DFT results

Calculations on TlCrO₄Br in C2/m with r²SCAN yield a mean Bader effective charge QB of Tl of 1.61 e, a mean Bader effective charge QB of Cr of 2.22 e, a mean Bader effective charge QB of Br of -0.31 e and a mean Bader effective charge QB of O of -0.88 e.

Calculations on Y₃MgRh₃Zn₂ in Amm2 with r²SCAN yield a bulk modulus of 100 GPa.

With r²SCAN, we obtain for Rb₂In₇Bi in P4̄m2 a minimum In–In interatomic distance of 2.89 Å, a shortest In–Bi bond length of 3.07 Å and a shortest Rb–In bond length of 3.87 Å.

Calculations on CsKNi(CN)₄ in C2/c with r²SCAN yield a modulus of rigidity of 6.0 GPa, a Young modulus of 15.8 GPa, a Poisson ratio of 0.33, a ρ of 2.60 g/cm3, a bulk modulus B of 14.8 GPa and a universal anisotropy of 4.1.

Calculations on NdCdTl in P6₃/mmc with r²SCAN yield a resistivity × MFP, worst axis of 23.9 ×10⁻¹⁶ Ω m² and a spin polarization of the current of -21 %.

With r2SCAN+rVV10, we obtain for C₁₆H₁₇NO₂S in P2₁ an elastic stiffness C46 of 0.8 GPa.

With r2SCAN+rVV10, we obtain for Fr₆SnBr₈ in R3̄ an average Bader volume of Fr of 43.3 Å3, an average Bader volume of Sn of 23.7 Å3 and an average Bader volume of Br of 43.2 Å3.

Calculations on TiVFe in Cmcm with r²SCAN yield a shortest Ti–Fe bond length of 2.53 Å and a shortest V–Fe bond length of 2.55 Å.

With r2SCAN shifted to the HSE06 gap, we obtain for CdAlBO₄ in I4̄ a no(589 nm) of 1.73 and a nc(589 nm) of 1.72.

With r²SCAN, we obtain for MoPt₆In in P4/mmm a C_abs/V of a small sphere in water (400–700 nm) of 8.7 μm²/μm³ and a C_abs/V of a small sphere in water (700–1350 nm) of 2.8 μm²/μm³.

Calculations on PuTiF₆ in P1̄ with r2SCAN+U yield a volume of 16.1 Å^3/atom.

Calculations on RbErBeF₆ in P2₁/m with r²SCAN yield a shortest Be–F bond length of 1.53 Å, a shortest Er–F bond length of 2.22 Å and a shortest Rb–F bond length of 2.82 Å.

Calculations on SrScTiPt₂ in I4̄m2 with r²SCAN yield a resistivity × MFP, worst axis of 39.4 ×10⁻¹⁶ Ω m².

With r²SCAN, we obtain for V₄W₃Mo₄ in C2/m a modulus of rigidity of 98.1 GPa, a Young modulus of 261 GPa, a Poisson ratio of 0.33, a ρ of 11.6 g/cm3, a bulk modulus B of 259 GPa and a universal anisotropy of 0.40.

Calculations on Cs2K2TiO4 in I-42m with r2SCAN+rVV10 yield a VB1–VB2 splitting of 0.00 eV.

With r2SCAN+rVV10, we obtain for KTlReCl₆ in P3̄1c a shortest Re–Cl bond length of 2.36 Å, a shortest K–Cl bond length of 3.11 Å and a shortest Tl–Cl bond length of 3.15 Å.

With r2SCAN shifted to the HSE06 gap, we obtain for CsBH₄ (cesium borohydride) in P4₂/nmc a direct absorption onset at α = 1 μm⁻¹ of 6.96 eV, a calculated onset energy in excess of the band gap Eg of 0.03 eV, a direct absorption onset at α = 10 μm⁻¹ of 7.18 eV, an α_dir(589 nm) of 0.00 per μm and an ideal solar cell efficiency η (thickness L = 0.5 μm, direct absorption) of 0.0 %.

Calculations on Ta₂MnRu in Fm3̄m with r²SCAN yield a N(EF) with SOC of 0.72 per eV per atom and a cohesive energy including spin-orbit coupling of 6.33 eV atom⁻¹.

With r²SCAN, we obtain for V₆NiRu in Pm3̄ a mean Bader effective charge QB of V of 0.59 e, a mean Bader effective charge QB of Ni of -1.47 e and a mean Bader effective charge QB of Ru of -2.08 e.

With r²SCAN, we obtain for CaScMgIn in F-43m a reflectance dip wavelength of 530 nm and a reflectance at the dip minimum of 46 %.

Calculations on Ca₃Y₃AgS₈ in R3̄m with HSE yield a calculated band gap of 1.10 eV.

With r²SCAN, we obtain for CaIn₅O₈ in F4̄3m an elastic stiffness C11 of 177 GPa, an elastic stiffness C12 of 120 GPa and an elastic stiffness C44 of 53.0 GPa.

Calculations on CsAuTl in P2₁/c with r²SCAN yield a resistivity × MFP, worst axis of 61.3 ×10⁻¹⁶ Ω m².

With r²SCAN, we obtain for YRhCuAu in Pmmm a 4d-projected electron count per Y site in the occupied bands of 2.2, an Y 4d-band center vs. EF (occupied states) of -3.49 eV, a 4d-projected electron count per Rh site in the occupied bands of 8.5, a Rh 4d-band center vs. EF (occupied states) of -2.45 eV, a 3d-projected electron count per Cu site in the occupied bands of 9.7 and a Cu 3d-band center vs. EF (occupied states) of -3.19 eV.

Calculations on ScCo₅ in F4̄3m with r²SCAN yield a modulus of rigidity of 62.6 GPa, a Young modulus of 167 GPa, a Poisson ratio of 0.33, a ρ of 7.50 g/cm3, a bulk modulus B of 166 GPa and a universal anisotropy of 1.5.

With r²SCAN, we obtain for Na₃Ga(HPO₄)(PO₄)(OH) in C2/m a formation enthalpy of -2.17 eV atom⁻¹.

With HSE, we obtain for MgTe (magnesium telluride) in P4₂/mnm a calculated band gap of 3.32 eV. In experiments on MgTe (phase not stated), the band gap is 3.6 eV.

With r2SCAN+U, we obtain for CaMgNp₂O₈ in Cmmm a formation enthalpy of -3.06 eV atom⁻¹.

With r²SCAN, we obtain for La₄Cu₄O₄SeS₃ in P4mm a Vzz at the Cu nucleus of 1.15 ×10²¹ V/m², a ηQ(Cu) of 0.59, a magnitude of e²qQ/h at the Cu site of 6.13 MHz, a highest nuclear quadrupole resonance frequency of copper of 3.24 MHz, a Vzz at the O nucleus of 0.86 ×10²¹ V/m² and a ηQ(O) of 0.07.

With r²SCAN, we obtain for La₂Ni₉Ge in Cmmm a resistivity × MFP, worst axis of 22.7 ×10⁻¹⁶ Ω m² and a spin polarization of the current of 2 %.

With r²SCAN, we obtain for Sr₂CaCu₉ in R3̄m a mean Bader effective charge QB of Sr of 1.21 e, a mean Bader effective charge QB of Ca of 1.40 e and a mean Bader effective charge QB of Cu of -0.42 e.

With r2SCAN+rVV10, we obtain for C₈H₁₆CuN₈Ni in P1̄ a Vzz at the Cu nucleus of -8.47 ×10²¹ V/m², a ηQ(Cu) of 0.13, a magnitude of e²qQ/h at the Cu site of 45.0 MHz, a highest nuclear quadrupole resonance frequency of copper of 22.6 MHz, a Vzz at the Ni nucleus of -4.41 ×10²¹ V/m² and a ηQ(Ni) of 0.12.